When ZnInAlO4 (space group Imma) is calculated with DFT-PBE (remark: doubtful: it includes the strain energy of another functional's geometry), the formation energy is -1.96 eV atom⁻¹.
When GaAlPSb (space group R3m) is calculated with SevenNet-0 (machine-learned potential), the formation energy is -0.26 eV atom⁻¹.
When InGaSb2 (space group P3m1) is calculated with DFT-r2SCAN, the formation energy is -0.20 eV atom⁻¹.
In the lab, GaTe (C2/m) shows a formation enthalpy of -78 kJ/mol (298 K, calorimetry). We ran PBE+D3(BJ) on hexagonal gallium(II) telluride (space group P63/mmc, #194) and found that its formation energy is -0.31 eV atom⁻¹.
We ran DFT (LDA) on YBiSSe2 (space group R3m, #160) and found that its formation energy is -1.20 eV atom⁻¹.
When In5NAs4 (space group R3m) is calculated with DFT (LDA) (remark: doubtful: it includes the strain energy of another functional's geometry), the formation energy is -0.04 eV atom⁻¹.
When CdHg3Te4 (space group P-43m, #215) is calculated with DFT-PBE, the formation energy is -0.23 eV atom⁻¹.
We ran MACE-MPA-0 (machine-learned potential) on Ga2AlN2P (space group Cm, #8) and found that its formation energy is -0.47 eV atom⁻¹.
We ran PET-OMat-S (machine-learned potential) on AgCu5Sn2 (space group Amm2, #38) and found that its formation energy is 0.03 eV atom⁻¹.
In experiments on AlN (hexagonal, P63mc), the formation enthalpy is -318 kJ/mol (298 K). When AlN (aluminium nitride) (space group Fm-3m, #225) is calculated with PET-OMat-S (machine-learned potential), the formation energy is -1.29 eV atom⁻¹.
When Mo3Ni (space group Pm-3m) is calculated with DFT-PBEsol, the formation energy is 0.10 eV atom⁻¹.
When a free-standing 2D crystal of Bi2SbGaTe6 (space group Cm, #8) (1L) is calculated with rev-vdW-DF2, the formation energy is -0.10 eV atom⁻¹.
When MoSi3C4 (space group P3m1, #156) is calculated with DFT-PBEsol, the formation energy is 0.04 eV atom⁻¹.
When a sheet of ZrSnN2Cl2 (space group C2/m) (1 layer) is calculated with PBE+D3(BJ), the formation energy is -1.06 eV atom⁻¹.
When PtCrSb2 (space group P-3m1, #164) is calculated with DFT-PBE (remark: doubtful: it includes the strain energy of another functional's geometry), the formation energy is -0.11 eV atom⁻¹.
When a sheet of WMoTe4 (space group Pmn21) (1 layer) is calculated with PET-MAD-S 1.6 (machine-learned potential) (remark: doubtful: it includes the strain energy of another functional's geometry), the formation energy is -0.18 eV atom⁻¹.
We ran PBEsol+D3 on Li2BaMgAsPO8 (space group P3, #143) and found that its formation energy is -2.46 eV atom⁻¹.
We ran PBE+D3(BJ) on a sheet of Sb2AsClBr2 (space group Pmn21) (1 layer) (remark: doubtful: the cell's symmetry or starting geometry may have kept it from a lower structure) and found that its formation energy is -0.38 eV atom⁻¹.
When HfMoAs4 (space group Cm, #8) is calculated with DFT-r2SCAN (remark: doubtful: it includes the strain energy of another functional's geometry), the formation energy is -0.52 eV atom⁻¹.
When Ni4SiGeO8 (space group F-43m, #216) is calculated with DFT (LDA) (remark: doubtful), the formation energy is -1.53 eV atom⁻¹.
When a free-standing 2D crystal of ZnSnBr6 (space group R3, #146) (1L) is calculated with PBE+D3(BJ), the formation energy is -0.89 eV atom⁻¹.
When M'-lutetium orthotantalate (space group P2/c, #13) is calculated with LAK (remark: doubtful: it includes the strain energy of another functional's geometry), the formation energy is -3.62 eV atom⁻¹.
In the lab, TaSi2 (P6422) shows a formation enthalpy of -27.9 kcal/mol (298 K). When C40 TaSi2 (space group P6422) is calculated with DFT-r2SCAN (remark: doubtful: it includes the strain energy of another functional's geometry), the formation energy is -0.45 eV atom⁻¹.
When In3Al3P4As2 (space group Cm, #8) is calculated with DFT-PBE (remark: doubtful: it includes the strain energy of another functional's geometry), the formation energy is -0.39 eV atom⁻¹.
We ran WC on TaNb2AsP2 (space group Cm, #8) (remark: doubtful: it includes the strain energy of another functional's geometry) and found that its formation energy is -0.93 eV atom⁻¹.
We ran DFT-PBE on WTiO4 (space group P2/c, #13) and found that its formation energy is -2.41 eV atom⁻¹.
We ran PET-OMat-S (machine-learned potential) on Ge7Sn3 (space group Imm2, #44) and found that its formation energy is 0.04 eV atom⁻¹.
When CoNiGeSi (space group P21/m, #11) is calculated with PET-OMat-S (machine-learned potential), the formation energy is -0.38 eV atom⁻¹.
We ran rSCAN on InAlO3 (space group R32) (remark: doubtful: it includes the strain energy of another functional's geometry) and found that its formation energy is -2.47 eV atom⁻¹.
We ran DFT-r2SCAN on Cd6Mg5HgS6Te6 (space group P31m, #157) and found that its formation energy is -0.83 eV atom⁻¹.
When IrPtCo2Ni4Si8 (space group Cm, #8) is calculated with DFT-PBEsol, the formation energy is -0.64 eV atom⁻¹.
When a free-standing 2D crystal of W2Mo2S5Te3 (space group Cm, #8) (1L) is calculated with DFT-PBE (remark: doubtful: it includes the strain energy of another functional's geometry), the formation energy is -0.60 eV atom⁻¹.